Simulation summary

Calculations on a neutral Se monovacancy (site 2 of 3) in Cd2SSe (Pm, monoclinic) (24-atom cell, chemical potentials of the pure elements) with r2SCAN yield a formation energy E_f of 3.00 eV.
Calculations on the (100) CaPd4Bi2 surface (P42/mnm, tetragonal) (12.0 Å thick film) with MACE-MPA-0 (machine-learned potential) yield a surface energy of 0.59 J/m2.
With r2SCAN, we obtain for a neutral Sn interstitial in Ag2SnTe3 (Cc) (36-atom cell, from the pure elements) (remark: doubtful: it includes the strain energy of another functional's geometry) a formation energy E_f of 1.11 eV.
Calculations on a neutral Pt monovacancy (site 3 of 4) in Ti2Pt9Ge (P4/mmm, tetragonal) (24-atom cell, chemical potentials of the pure elements) with r2SCAN yield a formation energy E_f of 1.86 eV.
With r2SCAN+SOC, we obtain for Au7Zn2Ga2 (Imm2) (remark: doubtful: it includes the strain energy of another functional's geometry) a formation energy of -0.12 eV atom⁻¹.
Calculations on V2Se3 (Cm, monoclinic) with PBEsol+DMFT yield a highest long-lived on-site d-electron moment in the paramagnetic (PM) phase of 0.846 μB, a highest instantaneous on-site magnetic moment of the d electrons of 2.035 μB and a quasiparticle mass enhancement of 1.754.
With PET-OMAD-S (machine-learned potential), we obtain for Y3Au5 (P-62m, hexagonal) a GH of 41.24 GPa, a Young's modulus E in the Hill approximation of 109.0 GPa, an elastic constant C11 of 168.4 GPa, an elastic constant C12 of 82.03 GPa, an elastic constant C13 of 76.12 GPa and an elastic constant C33 of 124.5 GPa.
With rev-vdW-DF2, we obtain for MgAgZn2Se4 (I-42m, tetragonal) an electronic density of states near the Fermi level (within about 0.4 eV) of 0.501 states/eV per atom.
With PBEsol, we obtain for the (10-11) Pt3Zn2 surface (R-3m, rhombohedral) (4.8 Å thick film) a surface energy of 1.88 J/m2.
Calculations on a Zn-for-Li substitution in K5LiSb2 (R-3m, rhombohedral) (1 out of 4) with PBEsol (remark: doubtful) yield a substitutional energy of 0.87 eV.
With SCAN+rVV10, we obtain for a 2D slab of GaGeSe (R-3m, rhombohedral) (1-layer slab) a CBM depth below vacuum of 4.29 eV.
With r2SCAN, we obtain for a neutral Te monovacancy in In2TeSe (R-3m, rhombohedral) (28-site supercell) an average outward movement of the atoms coordinating the defect site of -0.360 angstrom and a maximum atomic displacement in the host lattice of 0.394 angstrom.
With r2SCAN+SOC, we obtain for YSc2PtGa3Ge2 (Amm2, orthorhombic) (remark: doubtful: it includes the strain energy of another functional's geometry) a formation energy of -0.87 eV atom⁻¹.
With r2SCAN+D3(BJ), we obtain for Nb2W2S7Te (P3m1, trigonal) an electronic density of states near the Fermi level (within about 0.4 eV) of 0.429 states/eV per atom.
Calculations on CsAlTe2 (C2/c) with PBEsol yield an isotropic aggregate VS of 1.165 km/s and an elastic Debye temperature θD of 113.5 K.
With r2SCAN, we obtain for a neutral Pt-on-Pd antisite defect in ScPt5Pd2 (I4/mmm, tetragonal) (32-site supercell) an average outward movement of the atoms coordinating the defect site of -0.001 angstrom and a maximum atomic displacement in the host lattice of 0.006 angstrom.
With HSE06, we obtain for Pt3Sn2 (Pnma, orthorhombic) (remark: doubtful: it includes the strain energy of another functional's geometry) a formation energy of -0.58 eV atom⁻¹.
With PBEsol, we obtain for a neutral Lu monovacancy in LuCrO4 (I41/amd, tetragonal) (36-site supercell) an electronic density of states near the Fermi level (within about 0.4 eV) of 0.414 states/eV per atom, a spin polarization P close to the Fermi level of 51.00 %, a total spin moment per cell of 2.855 μB and a largest atomic spin magnetic moment of 0.836 μB.
With rev-vdW-DF2, we obtain for a neutral native Se interstitial in TaW3Se5Te3 (P3m1, trigonal) (48-site supercell) (remark: doubtful: the cells may differ in a second way, such as a distortion that only some of them made, so their differences needn't come from the stated change) an electronic density of states near the Fermi level (within about 0.4 eV) of 0.387 states/eV per atom.
Calculations on BaCaAl4O8 (Pm, monoclinic) with SevenNet-0+D3(BJ) (machine-learned potential) yield an elastic Debye temperature θD of 533.3 K.
Calculations on the (11-20) LaRhGa surface (P63/mmc, hexagonal) (8.7 Å thick film) with HSE06 (remark: doubtful: the cells may differ in a second way, such as a distortion that only some of them made, so their differences needn't come from the stated change) yield an electron work function of 3.63 eV.
Calculations on the (110) surface of YTi2Co3 (P4/mmm) (10.5 Å film) with MACE-MPA-0 (machine-learned potential) yield a surface energy of 1.32 J/m2.
Calculations on HfTa4C5 (I4/m) with HSE06 (remark: doubtful: it includes the strain energy of another functional's geometry) yield a formation energy of -0.83 eV atom⁻¹.
Calculations on In substituting for Zn in Sc4RhNi2Zn (R-3m) (1 in 4) with r2SCAN yield a lattice parameter a of 4.560 angstrom, a unit-cell parameter c of 22.44 angstrom, a ⟨d⟩ from the doped site to its 8 NNs of 2.903 angstrom and a volume change per atom of 1.613 %.